{"formula": "Ag₂IrGa", "sg": "P4mm, #99", "xc": "r²SCAN", "density [g cm⁻³]": 12.68, "decomposition energy (negative if stable) [meV/atom]": 18, "cohesive energy [eV/atom]": 4.13, "N(E_F) [per eV per atom]": 0.31}
{"formula": "CaCd₇Al₄As₄S₈", "sg": "R3m, #160", "case": "gap: HSE06, wavelength: 589, thickness: 500", "xc": "r2SCAN+rVV10 with independent particles and HSE06's gap, at long wavelengths", "index of refraction n(λ → ∞) at the independent-particle level": 2.47, "static birefringence Δn (IPA)": 0.034}
{"formula": "niobium(IV) fluoride", "sg": "I4/mmm, #139", "xc": "r2SCAN+rVV10", "density [g cm⁻³]": 4.29, "cohesive energy [eV/atom]": 5.31, "measured": "density 4.01 g/cm³ (powder, directly observed density)"}
{"formula": "NiSc₂SbO₆", "sg": "P1, #1", "xc": "r2SCAN+U+rVV10", "mean atomic volume [Å³/atom]": 12.3}
{"formula": "Bi₂Nb₄O₁₃", "sg": "C2, #5", "xc": "r2SCAN+rVV10", "E_f [eV/atom]": -2.54}
{"formula": "LuYMgSnO₆", "sg": "P2₁, #4", "xc": "an optimally tuned hybrid (PBE-based, with a spin-orbit correction)", "calculated lowest direct band gap minus fundamental band gap from the optimally tuned hybrid [eV]": 0.00}
{"formula": "Co3Rh5", "sg": "P63/mmc", "xc": "r²SCAN", "mean atomic volume [Å³/atom]": 12.9}
{"formula": "FeTiSnO₆", "sg": "P3̄1c, #163", "xc": "r2SCAN+U+rVV10", "density [g cm⁻³]": 5.38, "decomposition energy (negative if stable) [meV/atom]": 247, "N(E_F) [per eV per atom]": 0.38}